Simulation summary

Q: What does r2SCAN give for Mg₂Ga₅ (I4/mmm)?
A: The critical temperature T_c (Coulomb pseudopotential μ* = 0.10) is 0.39 K and the critical temperature T_c (Coulomb pseudopotential μ* = 0.16) is 0.00 K.

Task: estimate the r2SCAN result for ZrTc₂ (P6₃/mmc).
Answer: critical temperature T_c (Coulomb pseudopotential μ* = 0.10) 15 K and critical temperature T_c (Coulomb pseudopotential μ* = 0.16) 11 K

Task: estimate the r2SCAN result for HgSb2 (P-3m1).
Answer: critical temperature T_c (Coulomb pseudopotential μ* = 0.10) 3.1 K and critical temperature T_c (Coulomb pseudopotential μ* = 0.16) 1.8 K

Q: What does r2SCAN give for pyrite-type PtBi₂ (Pa3̄)?
A: The critical temperature T_c (Coulomb pseudopotential μ* = 0.10) is 0.00 K and the critical temperature T_c (Coulomb pseudopotential μ* = 0.16) is 0.00 K.

Q: What does PBEsol with spin–orbit coupling give for BaPt₂Ga₄ (Immm)?
A: The critical temperature T_c (Coulomb pseudopotential μ* = 0.10) is 0.26 K and the critical temperature T_c (Coulomb pseudopotential μ* = 0.16) is 0.00 K.

Q: What does r2SCAN give for antiperovskite La₃InN (Pm3̄m)?
A: The critical temperature T_c (Coulomb pseudopotential μ* = 0.10) is 0.14 K and the critical temperature T_c (Coulomb pseudopotential μ* = 0.16) is 0.00 K.

Q: What does r2SCAN give for antiperovskite SrPt₃P?
A: The critical temperature T_c (Coulomb pseudopotential μ* = 0.10) is 12 K and the critical temperature T_c (Coulomb pseudopotential μ* = 0.16) is 10 K.

Q: What does r2SCAN give for ScNiSi (Pnma)?
A: The critical temperature T_c (Coulomb pseudopotential μ* = 0.10) is 0.44 K and the critical temperature T_c (Coulomb pseudopotential μ* = 0.16) is 0.00 K.